Computed values

Task: estimate the DD-RSH-CAM result for triclinic CsLi₂N (space group P1).
Answer: theoretical bandgap energy 1.62 eV

Task: estimate the rVV10 result for monoclinic PtNiSe₄ (space group P2/m) (at the lattice parameters of PtNiS₄).
Answer: theoretical bandgap energy 0.00 eV

Measurements on unstrained BeS (F-43m) find a band gap of 5.5 eV.
Task: estimate the DFT-HSE06 result for zinc-blende BeS (space group F4̄3m) (uniaxial ε_[001] = +2%, ε_⊥ = 0).
Answer: theoretical bandgap energy 4.11 eV

Q: What does HISS give for cubic NbIrTiAl (space group F4̄3m) (at the lattice parameters of NbIrCuAl)?
A: The theoretical bandgap energy is 0.00 eV.

Task: estimate the SOGGA result for orthorhombic Hf₃TaC₄ (space group Cmmm).
Answer: theoretical bandgap energy 0.00 eV

Task: estimate the TM result for tetragonal YAu₂Ge₂ (space group I4/mmm) (at 3 GPa).
Answer: theoretical bandgap energy 0.00 eV

Task: estimate the SCAN0 result for tetragonal Be₂SnSiP₄ (space group I4̄).
Answer: theoretical bandgap energy 2.41 eV

Task: estimate the RS-DDH result for monoclinic NaAlSe₂ (space group C2) (uniaxially strained by -1.2% along [010]).
Answer: theoretical bandgap energy 4.95 eV

Q: What does r2SCANh give for AgCdVSO3 (space group P1)?
A: The theoretical bandgap energy is 2.99 eV.

When Ba3SiSe5 (orthorhombic, Pnma) is measured, the band gap is 2.58 eV.
Q: What does DFT-r2SCAN give for Ba3SiSe5 (space group I4/mcm)?
A: The theoretical bandgap energy is 2.05 eV.

Q: What does DFT (LDA) give for monoclinic Ti₄PAsBiSb (space group P2/m) (+3% equibiaxial strain in (001), other strain components zero)?
A: The theoretical bandgap energy is 0.00 eV.

Q: What does DFT-PBEsol give for GaPS2TeSe (space group P1)?
A: The theoretical bandgap energy is 1.02 eV.